Calculated properties

- AsBa4Cl2Sb in P2/m: r2SCAN+rVV10 shifted to the HSE06 gap n∞ 2.47, ε∞ 6.11, refractive index at 589 nm 2.76, long-wavelength Δn 0.016, refractive-index anisotropy at 589 nm 0.228, lowest photon energy with direct absorption coefficient α_dir ≥ 1 μm⁻¹ 1.52 eV